ωB97X-D3(BJ) predicts that gaseous c-C4F8O⁻ (doublet, much stretched, anion of: octafluorotetrahydrofuran) has a maximum Hirshfeld net spin (α − β) at any one fluorine centre of 0.30, a lowest Hirshfeld spin population (N_α − N_β) on one C atom of 0.01, a maximum Hirshfeld net spin (α − β) at any one carbon centre of 0.41 and a Hirshfeld spin population on the O atom of 0.02.

B3LYP-D4/C-PCM predicts that the intermediate in the aqueous oxidation of the Si-H bond of Si(OSiH3)(SiH3)(OH)-H (a cluster model of silicon with oxygen) by H2O2 (3 further explicit waters, etchant at 1 mol/L, multistep oxidation; at this point: adduct) has a Si–H distance to the leaving group of 1.488 Å.

rev-vdW-DF2 gives solid Zr(C5H5)2(Me)Cl (P21/c molecular crystal, primitive cell of 4 formula units, disorder represented by an ordered model) an average Zr–Cl bond length of 2.459 Å, an average Zr–C bond length of 2.504 Å, a closest intermolecular C···H contact of 2.71 Å, a nearest H–H distance between neighbouring molecules of 2.15 Å and a closest intermolecular Cl···H contact of 2.89 Å.

ωB97M-V//r²SCAN+rVV10 with a CCSD(T) cluster correction gives the reaction H* + H* → H2(g) (recombinative desorption; both atoms leave one Si atom) with both atoms from the first of two neighbouring top atoms that aren't dimerised (SiH-H and GeH-H) on (2×1) phase of H-covered Si(001) (2.36 nm² slab cell) (remark: not checked against measurements) a reaction energy with products at infinite separation of 1.84 eV and a reaction energy with products still adsorbed of 2.09 eV.